First-principles data

EAM (force field) gives Cu7Ni (Fm-3m, #225) (biaxially strained by -0.8% in the (001) plane) an E_strained − E_unstrained of 0.673 meV atom⁻¹ and an average in-plane normal stress (+ tensile, − compressive) of -1.171 GPa.

PET-MAD-S 1.6 (machine-learned potential) gives In4PAs3 (Pmm2, #25) (biaxially strained by +1.2% in the (001) plane) an E_strained − E_unstrained of 1.693 meV atom⁻¹ and an average in-plane normal stress (+ tensile, − compressive) of 0.810 GPa.

PET-OMAD-S (machine-learned potential) gives PdPtGe (Pm, #6) (biaxially strained by +1.6% in the (010) plane) an E_strained − E_unstrained of 1.943 meV atom⁻¹ and an average in-plane normal stress (+ tensile, − compressive) of 1.431 GPa.

DFT (PBE) predicts that zincblende ZnSe (F-43m, #216) (biaxially strained by +2% in the (111) plane) has an E_strained − E_unstrained of 6.348 meV atom⁻¹ and an average in-plane normal stress (+ tensile, − compressive) of 2.208 GPa.

PET-OMat-S (machine-learned potential) gives a sheet of InSbTe3 (+0.75% biaxial strain in its plane) an E_strained − E_unstrained of 0.817 meV atom⁻¹ and an avg. in-plane σ2D (tension > 0) of 0.537 N/m.

DFT (PBEsol) predicts that LaYCu2Sb4 (P4mm) (+2.4% biaxial strain in the (110) plane, other dimensions held) (remark: doubtful) has an E_strained − E_unstrained of 14.07 meV atom⁻¹.

DFT-LDA gives O3-NaCoO2 (R-3m, #166) (-1.5% [0001] uniaxial strain) an E_strained − E_unstrained of 1.349 meV atom⁻¹ and a uniaxial stress σ (positive in tension) of -3.228 GPa.

GFN1-xTB (tight binding) gives In3Ga2AlN6 (Cm, #8) (-1% [001] uniaxial strain) an E_strained − E_unstrained of 0.398 meV atom⁻¹ and a uniaxial stress σ (positive in tension) of -0.843 GPa.

Stillinger-Weber (force field) gives zincblende ZnS ((001) in-plane biaxial strain of +3%, no out-of-plane cell relaxation) an E_strained − E_unstrained of 16.67 meV atom⁻¹ and an average in-plane normal stress (+ tensile, − compressive) of 4.354 GPa.

vdW-DF-C09 predicts that 4H-SiC (biaxially strained by +0.75% in the (0001) plane) has an E_strained − E_unstrained of 2.190 meV atom⁻¹ and an average in-plane normal stress (+ tensile, − compressive) of 4.326 GPa.

hybrid DFT (HSE06) gives WMoS2Se2 (Pm, #6) (biaxially strained by +2% in the (001) plane) (remark: doubtful: it includes the strain energy of another functional's geometry) an E_strained − E_unstrained of 10.06 meV atom⁻¹.

DFT (PBE) gives monoclinic Sr2ZnWO6 (biaxially strained by +1.5% in the (001) plane) an E_strained − E_unstrained of 2.727 meV atom⁻¹ and an average in-plane normal stress (+ tensile, − compressive) of 2.311 GPa.

SevenNet-l3i5 (machine-learned potential) predicts that Hf2Ti2CN3 (R-3m, #166) (+4.5% [0001] uniaxial strain) has an E_strained − E_unstrained of 22.08 meV atom⁻¹ and a uniaxial stress σ (positive in tension) of 14.46 GPa.

PET-OMat-S (machine-learned potential) gives Sc2InGaO6 (R3, #146) (biaxially strained by -2.25% in the (0001) plane) an E_strained − E_unstrained of 12.95 meV atom⁻¹ and an average in-plane normal stress (+ tensile, − compressive) of -8.074 GPa.

PBE+D3(BJ) gives Bi3TeSe2 (P-3m1, #164) (biaxially strained by +1.5% in the (0001) plane) an E_strained − E_unstrained of 2.827 meV atom⁻¹ and an average in-plane normal stress (+ tensile, − compressive) of 1.040 GPa.

DFT (PBE) gives K2PtC2 (P-3m1, #164) (+1.8% shear, axes [11-20] and [1-100]) an E_strained − E_unstrained of 0.274 meV atom⁻¹ and a shear stress of 0.198 GPa.